Simulation summary

Calculations on MgFeO2 in P4/mmm with PBEsol+SOC yield a magnetic moment of 1.00 Bohr magnetons per atom.